[r2SCAN on HSE06 geometries] alpha-quartz SiO2, P–H defect pair (P_Si–H_i), charge +1, spin 1/2, about C1 symmetry, nucleus: O with 2 Si at 1.61 to 1.63 Å, 2.85 Å from the atom with the most spin (remark: this charge is never the stable one): eQV_zz/h at the ¹⁷O nucleus = -4.93 MHz, N↑ − N↓ in the atom's Voronoi cell = 0.018 electrons
[r2SCAN on HSE06 geometries] monoclinic HfO2, Ru substituting for Hf (Ru_Hf), charge -3, spin 1/2, about C1 symmetry, nucleus: O with 2 Hf at 1.93 to 1.94 Å, 3.13 Å from the atom with the most spin (remark: this charge is never the stable one): eQV_zz/h at the ¹⁷O nucleus = 1.26 MHz, N↑ − N↓ in the atom's Voronoi cell = 0.006 electrons
[r2SCAN on HSE06 geometries] alpha-Al2O3, oxygen divacancy (v_O–v_O), charge -1, spin 1/2, about Ci symmetry, nucleus: O with 4 Al at 1.86 to 1.96 Å, 3.84 Å from the atom with the most spin, mean of 2 alike: eQV_zz/h at the ¹⁷O nucleus = 2.30 MHz, N↑ − N↓ in the atom's Voronoi cell = 0.008 electrons